When bulk solid Co(SiF₃)(CO)₄ (molecular crystal, space group Cmce, 4 formula units per primitive cell) is calculated with rev-vdW-DF2, the mean r(Co–C) is 1.788 angstrom, the mean r(Co–Si) is 2.234 angstrom, the closest intermolecular F···C contact is 3.05 angstrom, the shortest intermolecular d(F···F) is 2.86 angstrom, the closest intermolecular Si···O contact is 3.63 angstrom and the closest intermolecular Co···F contact is 3.60 angstrom.
We ran rev-vdW-DF2 on bulk solid Co₂(CO)₈ (molecular crystal, sp. gr. P21/m, Z(primitive) = 4) and found that its mean r(Co–C) is 1.853 angstrom, its mean bridged Co-Co distance is 2.545 Å, its closest intermolecular O···C contact is 2.97 angstrom, its shortest intermolecular d(O···O) is 2.97 angstrom, its shortest intermolecular d(C···C) is 3.75 angstrom and its closest intermolecular Co···O contact is 3.69 angstrom.